## surface reaction CHCHCHCC* + O* ⟶ CCHCHCC* + OH* on the Ru(101̄1) slab
rev-vdW-DF2 results
remark: this method missed its lab check
activation barrier from the separately adsorbed reactants: 1.19 eV

## Langmuir–Hinshelwood step CH* + O* → C* + OH* on Mo(110)
r2SCAN+rVV10//rev-vdW-DF2 results
remark: the same calculation in rev-vdW-DF2 missed its lab check
activation barrier from the separately adsorbed reactants: 2.14 eV